| compound | symmetry | case | theory | remark | result |
|---|---|---|---|---|---|
| hexagonal La2O3 | P-3m1 | Al on La's site next to a vacancy of O, charge +1, at a 6-fold site of O, C1 but nearly Cs symmetry, local vibrational mode: the highest of 4 | RPBE at r2SCAN's lattice | its lab check passed, but had no case like this | harmonic wavenumber 646 cm-1 |
| zinc-blende ZnS | F-43m | Al on Zn's site next to a vacancy of S, charge -1, atom: Zn with 3 S at 2.44 to 2.95 Å and 1 Al at 2.49 Å, 1.7 Å from the defect | HSE06 ΔSCF on r2SCAN geometries | such values missed their lab check, which had only other elements | Zn 2p core-electron binding energy shift (ΔCEBE) relative to the pristine lattice -0.71 eV |
| 3-atom iron cluster adsorbed on the α-cristobalite SiO2(101) surface bearing 2.4 trimethylsiloxy and 2.4 OH groups per nm² | - | most stable structure located, not reacted with the substrate | DFT (PBEsol) | the same calculation in r2SCAN+rVV10 missed its lab check; may include a change of the surface itself; an atom lies within the surface; rests on an intact structure that is metastable against reacting with the surface | binding energy per atom relative to isolated adatoms (positive = bound) 1.88 eV; E_detach (one atom to an isolated adatom) 3.00 eV; energy per metal atom referenced to the bulk phase of the metal 3.12 eV; cluster binding energy per atom with respect to atoms in vacuum (> 0 if bound) 2.54 eV |
| a-InZnO (In:Zn = 1:3) | - | O atom (bonded to 4 Zn at 1.94 to 2.05 Å), melt-quench model no. 5, without defects | r2SCAN with semicore states | such values missed their lab check; a learned potential made the glass; the sign means little, as η is near 1 | nuclear quadrupole coupling constant C_Q of ¹⁷O -2.31 MHz |
| a-InZnO (In:Zn = 1:1) | - | Zn atom (bonded to 4 O; 2.89 Å from the defect) at an O vacancy (charge 0; the missing O was bonded to 1 In and 3 Zn; nearest metals In at 1.5 Å, Zn at 1.9 Å, Zn at 2.2 Å, Zn at 2.9 Å and Zn at 3.3 Å) | HSE06 on r2SCAN geometries | such values missed their lab check; a learned potential made the glass | QCC C_Q for Zn-67 47.9 MHz |
| slab model of the orthorhombic Pca21 Hf0.5Zr0.5O2 (111) surface (free-standing, 3 cation layers) | - | polarized along c, alternating planes of hafnium and zirconium, 4 oxygen per 45 Å² of each face exchanged for 2 fluorine apiece | HSE06 on r2SCAN+rVV10 geometries | not checked against measurements; includes the effect of the field from its faces' net charge; it may have no barrier to the lower form; only metastable | surface excess energy per unit area, averaged over the top and bottom surfaces and referenced to the crystal and free HF and H2O at 0 K -0.841 J m-2; energy measured from bulk monoclinic (P21/c) and reservoirs of free HF and H2O at 0 K -330.5 meV per cation |
| rutile TiO2 | P42/mnm | Ru on Ti's site, net spin 2 μB at charge 0 and 1 μB at charge -1 | r2SCAN meta-GGA | depends on the cell's size; such values missed their lab check | relaxation energy in charge state 0, from the equilibrium geometry of charge state -1 0.58 eV; S (q = 0, from the q = -1 geometry) 11; effective mode energy in charge state 0, one-dimensional 0/-1 configuration coordinate 39 meV; relaxation energy in charge state -1, from the equilibrium geometry of charge state 0 0.54 eV; S (q = -1, from the q = 0 geometry) 10; effective mode energy in charge state -1, one-dimensional 0/-1 configuration coordinate 37 meV |
| rhombohedral LaAlO3 | - | O vacancy, net magnetization 0 μB (q = +2), 1 μB (q = +1) | HSE06 + one-dimensional multiphonon theory | other routes probably dominate; such values missed their lab check badly, and real capture can be far faster | electron capture cross section by direct multiphonon emission at room temperature for the defect in charge state +2 8.1e-15 cm²; electron capture cross section by direct multiphonon emission at 150 K for the defect in charge state +2 7.5e-15 cm²; electron capture cross section by direct multiphonon emission at 450 K for the defect in charge state +2 9.6e-15 cm²; direct multiphonon rate coefficient for electron capture at room temperature into the defect with initial charge q = +2 1.3e-07 cm³/s; thermal activation energy of σ_n near 300 K, electron capture at q = +2 0.01 eV |
| gas-phase ion-pair formation e⁻ + YCl3(PMe3) → YCl3⁻ + PMe3⁺ + e⁻ | - | - | r2SCAN-D4//ωB97X-D3(BJ) | not checked against measurements | thermochemical onset at 0 K 7.42 eV |
| near-interface O vacancy in polar-face SiO2/4H-SiC interface model 3 | - | 0.7 Å into the amorphous SiO2 from interface 1, the Si face, (0001), of 4H-SiC against SiO2, total charge 0, reaction: among the atoms of Si-Si + H2, a step that breaks H-H and forms Si-H and Si-H | r2SCAN+rVV10 + transition-state theory with a kT/h prefactor | one path at one site in one model; a more direct path may be much lower; not checked against measurements | log10(k_f/s⁻¹) with zero-point energy correction at 125 °C -3.4; log10(k_f/s⁻¹) with zero-point energy correction at 400 °C 3.5; log10 of the backward rate constant in s⁻¹, including ZPE correction, at 125 °C -25.9; log10 of the backward rate constant in s⁻¹, including ZPE correction, at 400 °C -9.8 |
| H interstitial in 1:1:1 (In:Ga:Mg) amorphous In-Ga-Mg oxide | - | E_F at CBM, ½H2 as reference state, 154-atom structure no. 3 | DD-PBE0 | a learned potential made the glass; the activation energy is too high, to judge by measurements on In-Ga-Zn oxides | E_f + E_m (lowest formation energy, long-range migration barrier), q = +1 1.35 eV |
| InGaZnO4 (R3m) with Lu on 6.25% of the Ga sites (7.7×10²⁰ cm⁻³) | - | crystal with Ga and Zn in separate layers, periodic array of neutral dopants, at the undoped r2SCAN lattice, no spin-orbit coupling | LAK on r2SCAN geometries | not checked against measurements | energy shift of the top of the valence band on doping, with the cores of the host atoms lined up 0.007 eV; Bloch spectral weight of the VB edge 99 %; fraction of the valence band edge state on lutetium 0.2 %; doping-induced conduction band edge shift (aligned at the host cores) 0.067 eV; unfolded weight at the conduction band edge E_c 98 %; fraction of the conduction band edge state on lutetium 0.9 % |
| O solute at the bcc W Σ13 (510)[001] STGB | - | 1.3 at/nm² of solute | r2SCAN meta-GGA | this method missed its lab check | E_seg at the most stable site (reference: most stable site in bulk W, negative = bound) -3.44 eV |
| C interstitial near the Al2O3/4H-SiC(0001) interface | - | 0.7 Å into the amorphous Al2O3 from interface 1, the Si face, (0001), of 4H-SiC against Al2O3, bonded to 1 C + 3 Si at charge +2, bonded to 4 Si at charge -2 | HSE06 hybrid DFT | one site in one model; shallow levels aren't counted; includes a wider rearrangement of the stack; the defect moves or rebonds away from this site; its depth differs with its charge | favored charge state with the Fermi energy at the 4H-SiC VBM 2 e; most stable charge state when E_F lies at the CBM of 4H-SiC -2 e |
| the aqueous cleavage of the Mo-O bond of MoO2(OH)-OMoO2OH (a cluster model of MoO3) by HF | - | 6 further explicit waters, etchant at 1 mol/L, an alternative to the lowest path found, a path on which the metal first binds the new group | LC-ωPBE-D3(BJ)/SMD//B3LYP-D4 | this method missed its lab check; the metal has fewer neighbors than in many solids, so may react far more easily than its film; the metal may hold too few waters; ωB97M-V's barriers on metals are below measured ones; forms with a further bridge, which can be much lower, were left out | Gibbs free energy barrier at 25 °C (largest rise from the reactants or any preceding minimum) 53.2 kJ/mol |
| a-InZnO (In:Zn = 2:1) | - | O atom (bonded to 2 In and 2 Zn at 1.93 to 2.42 Å), melt-quench model no. 6, without defects | LAK on r2SCAN geometries | such values missed their lab check; a learned potential made the glass | nuclear quadrupole coupling constant C_Q of ¹⁷O 5.30 MHz |
| a-InGaO (In:Ga = 2:1) | - | O atom (bonded to 2 In and 2 Ga at 1.99 to 2.20 Å), melt-quench model no. 4, without defects | r2SCAN with semicore states | such values missed their lab check; a learned potential made the glass | nuclear quadrupole coupling constant C_Q of ¹⁷O -2.72 MHz |
| a-GaZnO (Ga:Zn = 2:1) | - | O atom (bonded to 2 Ga and 1 Zn; 2.98 Å from the defect) at an O vacancy holding one H (charge +1; as H on metal; the missing O was bonded to 2 Ga and 1 Zn; nearest metals Ga at 1.6 Å, Zn at 2.4 Å, Ga at 2.4 Å, Ga at 3.1 Å and Ga at 3.1 Å) | r2SCAN meta-GGA | not checked against measurements; a learned potential made the glass; without the cell's charged background, about 0.2 eV higher per unit of positive charge; with the core hole its sign may differ | initial-state contribution to the O 1s binding energy shift from the average over O atoms in the defect-free film -0.49 eV; O 1s BE shift (initial state only, same atom, defective minus pristine) 0.04 eV |
| BiSbTe3 | P2/m | Nb on Bi's site, an ordered alloy, with the pure elements as reservoirs | HSE06 hybrid DFT | an unsure finite-size correction; a hybrid suits this metal reservoir poorly; not checked against measurements | defect formation energy E^f for a mid-gap Fermi level -0.08 eV; favored charge state for the Fermi level at the gap center 0.00 e; formation energy at the VBM for charge state +2 -0.49 eV; formation energy at the VBM for charge state +1 -0.36 eV; formation energy at the VBM for charge state 0 -0.08 eV; formation energy at the VBM for charge state -1 0.44 eV |
| amorphous mixed oxide of indium, gallium and zinc in the atomic proportions 2:3:1 | - | H atom (neighbours Ga at 1.61 Å (which has 3 O), Zn at 2.03 Å (4 O); nearest O at 2.51 and 2.53 Å) at an O vacancy holding one H (charge +1; as H on metal; the missing O was bonded to 2 Ga and 1 Zn; nearest metals Ga at 1.7 Å, Ga at 1.7 Å, Zn at 2.6 Å, Ga at 3.5 Å and Zn at 3.5 Å) | LAK on r2SCAN geometries | such values missed their lab check, which had only other elements; a learned potential made the glass; includes a lasting rearrangement of the glass | ²H quadrupole coupling constant C_Q 0.069 MHz; quadrupolar asymmetry 0.13 |
| bare Ir(111) | - | ordered monolayer of the thiol C11H24OS (R-SH → RS* + ½ H2, R = 11-hydroxyundecyl), 5.24 molecules per nm², 1 per cell | rev-vdW-DF2 | this kind of calculation missed its lab check | film thickness from the topmost atom of the uncoated substrate to the topmost atom of the monolayer, ignoring hydrogen 15.7 Å |
| RuAl | Pm-3m, No. 221 | randomly placed Ge atoms on Al sites, 6.1 defects per 100 lattice sites, i.e. 12% of the Al sublattice, static lattice, directionally averaged | r2SCAN + Kubo-Greenwood on PBEsol geometries | - | ρ_0 2.5 μΩ-cm; ρ_res/c (c = defect concentration) 0.41 μΩ cm per % of sites |
| O interstitial near the amorphous Al2O3/amorphous In3GaZn2O8 interface | - | inside the amorphous Al2O3 film, 5.0 Å off interface 2, 0 state bonded to 2 aluminum and 1 oxygen, -2 state bonded to 3 aluminum | TASK | one site in one model; a metastable level in HSE06; its depth differs with its charge; the same calculation in HSE06 missed its lab check | E_t − E_v (0/-1), a-In3GaZn2O8 0.84 eV; E_t − E_v (-1/-2), a-In3GaZn2O8 0.20 eV |
| MoP | P-6m2, No. 187 | diffusion of interstitial Ir | r2SCAN meta-GGA | - | Bader atomic charge of iridium in the transition-state configuration -0.52 e; magnetic moment of Ir at the transition state 0 μB; relaxation volume at the saddle point 24.2 Å3; shortest Ir-Mo interatomic distance at the saddle point 2.35 Å; shortest Ir-P interatomic distance at the saddle point 2.36 Å |
| regular Si atom (as a self-trapping site) near the interface of nitrided SiO2 on Si(001) | - | distance to interface 1 = 2.8 Å, in a-SiO2, nearest neighbors 2 × N, 2 × O | HISS | one site in one model; shallow levels aren't counted | defect charge stable across the Si bandgap 0.00 e |
| a single Ag adatom on Rh(111) under 1.5% of biaxial tension | - | - | DFT (PBEsol) | the same calculation in r2SCAN+rVV10 missed its lab check on metal adatoms | adatom adsorption energy, E_ads = E(slab+atom) − E(slab) − E(atom) -2.807 eV |
| Sr4Ti3O10 in the Ruddlesden-Popper structure with 1 substitutional Ca on the Sr sublattice per 2-formula-unit cell | - | zero stress, P1, axes of the ideal RP cell with a ≤ b | DFT-LDA | not checked against measurements; the cell is polar, so this may be a frozen ferroelectric's response; includes local shifts around the defects | ionic polarisation using formal charges 3.7 μC/cm² |
| NiSi2 | Fm-3m, No. 225 | dissolved Al, chemical potentials bounded by the elemental phases or spontaneous vacancy formation, competing compounds not considered | PBEsol on r2SCAN geometries | not checked against measurements | Q_int (equilibrium, Ni-rich, from the most stable site) 5.83 eV; Q_int (equilibrium, Si-rich, from the most stable site) 5.15 eV |
| beta-Ga2O3 | C2/m | W on Ga's site, charge 0, spin 3/2, on the Ga site with 6 O at a mean 2.00 Å, about Cs symmetry, nucleus: W with 6 O at 2.07 to 2.14 Å, part of the defect and with the most spin | HSE06 hybrid DFT | transition-metal guests' couplings missed their lab check; much of the isotropic part may be the PAW potential's error; the PAW potential made test molecules' isotropic parts too large; the orbital term is left out, and may be large; the isotropic part lacks core polarization; in a test radical the isotropic part was over 25% off the all-electron value | isotropic hyperfine parameter a for ¹⁸³W -157 MHz |
| monoclinic HfO2 | - | Bi atom occupying a Hf lattice site, charge 0, spin 1/2, about C1 symmetry, nucleus: Bi with 7 O at 2.12 to 2.41 Å, part of the defect and with the most spin | HSE06 hybrid DFT | this charge is never the stable one | net spin within the atom's Voronoi cell 0.239 electrons; s-orbital spin population in the atom's PAW sphere 0.268 electrons; l = 1 component of the spin population in the atom's PAW sphere -0.014 electrons; d contribution to the site's PAW-sphere spin magnetisation -0.002 electrons |
| w-AlN | - | defect pair of a Zn atom occupying an Al lattice site and a Ca atom occupying an Al lattice site, charge -1, spin 1/2, about Cs symmetry, nucleus: N with 4 Al at 1.86 to 1.91 Å, 2.79 Å from the atom with the most spin, mean of 2 alike | r2SCAN on HSE06 geometries | in a test radical the isotropic part was over 25% off the all-electron value | ¹⁴N Fermi contact hyperfine constant 3.75 MHz; ¹⁴N anisotropic hyperfine constant b (A∥ = a + 2b) 2.44 MHz |
| amorphous mixed oxide of indium, gallium and zinc in the atomic proportions 1:3:6 | - | O atom (neighbours Ga at 1.95 Å (which has 5 O), In at 2.10 Å (5 O), Zn at 2.13 Å (4 O), Zn at 2.13 Å (4 O); 3.1 Å from the defect) at an O vacancy holding one H (charge +1; as H on metal; the missing O was bonded to 3 In and 1 Zn; nearest metals In at 2.2 Å, In at 2.5 Å, Zn at 2.5 Å, In at 2.5 Å and In at 3.0 Å) | r2SCAN meta-GGA | not checked against measurements; a learned potential made the glass; without the cell's charged background, about 0.2 eV higher per unit of positive charge; with the core hole its sign may differ | initial-state contribution to the O 1s binding energy shift from the average over O atoms in the defect-free film 0.50 eV; O 1s BE shift (initial state only, same atom, defective minus pristine) 0.35 eV |